Computed values

Compound	Space group	Theory	Atomic volume [Å³/atom]
La2InGaO6	C2/m	r²SCAN	13